Simulation summary

In2GaAl2Sb5 (space group #8), neutral Sb monovacancy (next to 1 Al and 3 Ga), 30-atom cell, chemical potentials of the pure elements
functional: SevenNet-l3i5 (machine-learned potential)
E_f: 2.1 eV

Fe8CN (space group #225), neutral C antisite on the N site, 40-atom cell, chemical potentials of the pure elements
functional: PBE
E_f: 0.6 eV

WMoS3Te (space group #156), neutral Te antisite on the Mo site, 24-atom cell, chemical potentials of the pure elements
functional: SevenNet-0+D3(BJ) (machine-learned potential)
E_f: 3.5 eV

Ho3ScN4 (space group #221), neutral N monovacancy (next to 6 Ho), 32-atom cell, chemical potentials of the pure elements
functional: PBEsol
remark: not the ground state; doubtful: the cells may be in different spin or electronic states, so their differences needn't come from the stated change
E_f: 4.3 eV